- tetragonal Pt2AgAu5 in I4/mmm, #139, -3% uniaxial strain along [110]: EAM (force field) lowest zone-center optical phonon frequency (negative if imaginary) 43.44 cm^-1
- inverse Heusler Mn2FeAl: hybrid DFT (HSE06) (remark: doubtful) V/N 15.3 Å^3/atom